Within HSE06, the point defect Rh_i in monoclinic HfO2 (charge 0, spin 1/2, about C1 symmetry, nucleus: Hf with 7 O at 2.04 to 2.24 Å, 4.05 Å from the atom with the most spin) (remark: this charge is never the stable one) is found to have a Voronoi spin population of the atom of 0.006 electrons and a d-projected spin magnetization within the atom's PAW sphere of 0.006 electrons.
Within harmonic transition-state theory on RPBE//rev-vdW-DF2, the reaction cyclo[CH2CH2CH2CHCH]* → cyclo[CH2CH2CHCHCH]* + H* on Si-terminated HfSi(210) (axes b < c < a) is found to have a decadic logarithm of the forward rate coefficient in s⁻¹ at 200 °C of 0.7, a decadic logarithm of the forward rate coefficient in s⁻¹ at 300 °C of 2.7, a decadic logarithm of the forward rate coefficient in s⁻¹ at 400 °C of 4.1, a log10 of the site-normalized backward rate constant in s⁻¹ at unit coverages, 300 °C of 9.3 and a log10 of the reactive uptake coefficient per gas-surface collision at T = 300 °C of -14.3.
Within r2SCAN+rVV10, the etch step (*NH)2(*O)SiF + HF(g) + HF(g) → (*NH)(*O)SiF2 + *NH2 + HF(g) (HF breaking the Si-N back bond, with a second HF as the proton's relay) on amorphous Si2N2O with 1.7 NH2, 3.4 OH and 3.4 NH per nm² (at the Si that starts bonded to F at 1.59, O at 1.64, N at 1.69 and N at 1.71 Å, whose 1.71 Å bond breaks, 1.18 nm² cell) (remark: not checked against measurements; a proton is already shared or passed in the adsorbed state; one patch of a glass that a learned potential made; one site of one small amorphous model; the surface is metastable, as it has a lower form) is found to have a combined adsorption energy E_ads of both molecules in the pre-reaction complex (negative if favourable) of -1.73 eV.
Within r2SCAN+rVV10, the band of the antisymmetric Zn-O stretch of O bonded to Al and two Zn (one mode per cell) at the reacting site after the step AlMe2* → AlMe* + Me* (earlier: AlMe3 monomer dissociates at its bond to Me) on bare amorphous InGaZnO4 (1.2 nm² cell) (remark: one small patch, and a learned potential made the glass; the product may have lower forms) is found to have an average length of the stretching bonds of 1.933 Å and a longitudinal Cartesian force constant between the bonded atoms of 7.7 eV/Å².
Co substituting for Cu at the coincidence interface of Al-terminated θ-CuAl2(001) with two sheets of graphene (one solute atom per 1.08 nm², matched at 3:20 surface cells, rotated by 15°, graphene strained by 3.5% and -0.4%) was studied in RPBE+D4 (remark: not checked against measurements; an idealized interface, with no sites tried inside the graphene; its dispersion energy is unsure; its electronic state is unsure), where its energy change on moving the solute from a substitutional site in bulk CuAl2 to the most stable segregation site equals -0.12 eV.
Within HSE06 on r2SCAN geometries, a Ga atom (bonded to 4 O; 3.83 Å from the defect) at an O vacancy with one H 3.8 Å away (charge -1; as H on metal; the missing O was bonded to 2 Ga and 1 Zn; the metals nearest to the vacant site are Zn at 1.7 Å, Ga at 1.8 Å, Zn at 2.1 Å, Zn at 2.4 Å and Zn at 2.8 Å) in amorphous gallium zinc oxide with an atomic Ga:Zn ratio of 1:2 (remark: such values missed their lab check; a learned potential made the glass; metals trap two of the electrons, and in HSE06 such forms are almost never as stable as charge +1) is found to have a ⁷¹Ga quadrupolar coupling constant C_Q of -7.3 MHz.
The V_Ge-H_i complex in diamond-cubic Ge (Fd-3m) (at the measured lattice, charge -2, spin 1/2, about Cs symmetry, nucleus: Ge with 4 Ge at 2.45 to 2.46 Å, 4.31 Å from the atom with the most spin, mean of 2 alike) was studied in DD-PBE0 on HSE06 geometries (remark: probably depends on the cell's size; sensitive to the k-mesh), where its Voronoi spin population of the atom equals 0.016 electrons.
Within r2SCAN, the point defect N_i in 3C-SiC (F-43m) (net spin 0 μB at charge +1 and 1 μB at charge 0) (remark: the spin is unsure; a lower electronic state was found; such values missed their lab check) is found to have a Franck–Condon relaxation energy in charge state +1 after a vertical transition from charge state 0 of 0.37 eV, a Huang–Rhys factor S for relaxation in charge state +1 from the geometry of charge state 0 of 5.2, a 1D effective phonon energy ħΩ, charge +1, +1/0 CCD of 63 meV, a Franck–Condon relaxation energy in charge state 0 after a vertical transition from charge state +1 of 0.43 eV, a Huang–Rhys factor S for relaxation in charge state 0 from the geometry of charge state +1 of 5.8 and a 1D effective phonon energy ħΩ, charge 0, +1/0 CCD of 69 meV.
TaCp adsorbed on Si-terminated TaSi2(10-12) precovered with 15.7 Si per nm² (1.53 nm² cell) was studied in RPBE//rev-vdW-DF2 (remark: the same calculation in rev-vdW-DF2 missed its lab check on clean surfaces; the layer has a lower arrangement that the search missed; the layer is metastable), where its formation energy relative to Ta(s), CH4(g) and H2(g) equals 4.71 eV and its change in adsorption energy relative to the clean surface (positive = weaker binding) equals -0.01 eV.
Within LAK ΔSCF on r2SCAN geometries, a Ga atom (neighbours O at 1.80, 1.80, 1.84 and 1.88 Å; nearest metal Ga at 2.92 Å; 2.58 Å from the defect) at interstitial H (charge +1; as a hydroxyl; nearest metals In at 2.5 Å, Ga at 2.6 Å, Zn at 2.6 Å, In at 2.6 Å and In at 2.7 Å) in amorphous In-Ga-Zn oxide (In:Ga:Zn = 3:1:1) (remark: not checked against measurements; a learned potential made the glass; without the cell's charged background, about 0.2 eV higher per unit of positive charge) is found to have a XPS chemical shift ΔE_b of the Ga 2p level relative to its mean in the defect-free film of 0.02 eV.
Within PBEsol with spin-orbit coupling, monolayer NbOF2 in the NbOI2 structure (relaxed from a polar start) (remark: not checked against measurements; another form is lower than the polar one) is found to have a calculated band-gap energy of 0.24 eV.
S diffusion along the Σ27 (115)[1-10] symmetric tilt grain boundary in fcc Cu was studied in RPBE (remark: the same calculation in r2SCAN missed its lab check), where its Arrhenius activation energy for diffusion along [1-10], including any point-defect formation term equals 0.61 eV, its Arrhenius activation energy for diffusion along [55-2], including any point-defect formation term equals 0.96 eV, its change in diffusion activation energy from bulk to boundary (direction of lowest activation energy) equals -0.67 eV and its ΔQ + E_seg for the direction of lowest activation energy, with ΔQ = Q_gb − Q_bulk equals -0.94 eV.
The etch step (*NH)SiF(CH3)2 + HF(g) + H2O(g) → *NH2 + H2O(g) + SiF2(CH3)2(g) (HF breaking the last Si-N back bond, with H2O as the proton's relay) on α-cristobalite SiO2(101) surface with 4.9 single silanols/nm² (1.63 nm² cell) was studied in transition-state theory on r2SCAN+rVV10 (remark: this method missed its lab check on barriers; a higher saddle may lie on the way; the products lie above the transition state), where its log10 of the rate constant in s⁻¹ for reaction from the adsorbed state at 25 °C equals 0.8, its log10 of the rate constant in s⁻¹ for reaction from the adsorbed state at 250 °C equals 5.7 and its log10 of the rate constant in s⁻¹ for reaction from the adsorbed state at 600 °C equals 8.3.
H diffusion along the coincident-site Ru(0001)/TiN(111) heterointerface (N-terminated TiN) (matched at 16:13 surface cells, rotated by 13.9°, TiN strained by 0.3% and 0.3%) was studied in RPBE (remark: the same calculation in r2SCAN missed its lab check; an idealized interface), where its relative energy of substitutional H, referenced to the most stable H state there equals 0.17 eV and its interstitial H energy relative to the most stable H site there equals 0.00 eV.
the gas-phase protolysis Ru(CH3)Cp(CO)2 + N2H4 → Ru(NH2NH)(CH3)(CO)2 + CpH was studied in ωB97X-D3(BJ), where its entropy of reaction at 298 K and 1 bar equals 20.8 J/(mol K) and its ΣZPE(products) − ΣZPE(reactants) equals -4.1 kJ/mol.
antipolar orthorhombic (Pbca) Hf0.5Zr0.5O2 with uncompensated vacancies on 1.56% of the O sites (clamped to the polar phase's (111) plane at 0% biaxial strain, in its own lowest orientation, one quasi-random Hf16Zr16O63 cell) was studied in r2SCAN (remark: not checked against measurements), where its energy difference from the polar Pca2_1 film, E − E_film(Pca2_1) equals -13.8 meV per formula unit.
the reaction AlI2* + NiCl2* → AlClI2* + NiCl* on Al-terminated NiAl(100) was studied in harmonic transition-state theory on rev-vdW-DF2 (remark: this method missed its lab check on barriers; a lower minimum than the products' lies just after the saddle), where its log10 of the site-normalized backward rate constant in s⁻¹ at unit coverages, 300 °C equals 8.9.
Within PBEsol ΔSCF on r2SCAN+rVV10 geometries, a surface O atom (bonded to 2 Ti, and to Hf of the adsorbate; level with the adsorbate-free surface's top heavy atom; one of 2 alike) beside intact adsorbed HfCl4 on clean anatase-TiO2(101) slab (coverage 0.86 per nm²) (remark: its lab check passed, but had no case like this) is found to have an O 1s binding energy (referenced to the vacuum level of the adsorbate-free surface, calibrated to one measured line) of 535.86 eV and a ΔBE(O 1s) vs. the substrate peak of 0.19 eV.
the reaction Ir(EtCp)(chd)* → Ir(cyclo[C(CHCH3)CHCHCHCH])(chd)* + H* on Ir(211) precovered with 1.6 (EtCp) per nm² (1.82 nm² cell, chd: 1,3-cyclohexadiene) was studied in harmonic transition-state theory on r2SCAN+rVV10//rev-vdW-DF2 (remark: the same calculation in rev-vdW-DF2 missed its lab check on clean surfaces' barriers; an adsorbate's ring lies on the surface, and has nearly left its metal; may be too fast, as any rise to the separated fragments isn't counted), where its decadic logarithm of the forward rate coefficient in s⁻¹ at 200 °C equals 4.7, its decadic logarithm of the forward rate coefficient in s⁻¹ at 300 °C equals 6.1 and its decadic logarithm of the forward rate coefficient in s⁻¹ at 400 °C equals 7.1.
Within PBEsol on rescaled r2SCAN geometries, a freestanding 1.62-nm-thick (10-10)-oriented thin film of hexagonal NbSi2 (P6_222) (23 atomic layers, both faces Si-terminated and cut 0.66 Å above the next Si layer, 300 K, current along [0001]) (remark: not checked against measurements) is found to have a ballistic-limit G/W of 6.06 G₀/nm, a specific ballistic conductance G_b/A of 0.291 ×10¹⁵ S/m², a ballistic conductance per unit area normalised by its bulk value of 0.829 and a conductivity relative to bulk at the same constant relaxation time of 0.323.
The point defect Cl_i in cubic WN (Pm-3m) (most stable site, Cl takes a site of N and pushes that atom out, Cl next to 4 W and 8 N, host N displaced off the lattice sites, Cl taken from HCl with release of H2) was studied in PBEsol on rescaled r2SCAN geometries (remark: not checked against measurements; the lowest interstitial has a host atom off its site, which may take a high barrier to reach; in the undisturbed crystal it would dissolve less, bind to vacancies much more strongly and perhaps move faster), where its solution energy E_sol excluding zero-point energy equals 3.92 eV and its solution energy including r2SCAN zero-point energy equals 3.93 eV.
Within DD-PBE0 on HSE06 geometries, the Al_In-Mg_In complex in bixbyite In2O3 (Ia-3) (charge 0, spin 1/2, on the In site with 6 O at a mean 2.18 Å and the In site with 6 O at a mean 2.19 Å, about C1 symmetry, nucleus: In with 6 O at 2.12 to 2.26 Å, 2.26 Å from the atom with the most spin) (remark: a lower, rearranged state exists; the isotropic part lacks core polarization) is found to have an A_iso(¹¹⁵In) of -103 MHz and an axial component of the ¹¹⁵In hyperfine tensor, (A∥ − a_iso)/2 of -2.66 MHz.
gas-phase Sb(2-methylpropan-2-yl)Cl2 → SbCl2 + 2-methylpropan-2-yl was studied in PBE0-D3(BJ)//ωB97X-D3(BJ) (remark: not checked against measurements), where its bond strength (BDE, 0 K) equals 2.13 eV.
Within HSE06 on r2SCAN+rVV10 geometries, monoclinic P21/c ZrO2 with 6.25% cation-site La doping and 1.56% of O sites vacant for charge compensation (clamped to the polar phase's (001) plane at +1% biaxial strain, in its own lowest orientation, one quasi-random Zr30La2O63 cell) (remark: not checked against measurements) is found to have a ΔE_HOMO relative to the polar Pca2_1 film, aligned at the anions of -0.06 eV and a CBM relative to the polar Pca21 film's CBM, anion-aligned of 0.10 eV.